We ran WC on NbRu2Fe [P4/mmm] and found that its magnetic moment per atom is 1.02 Bohr magnetons per atom.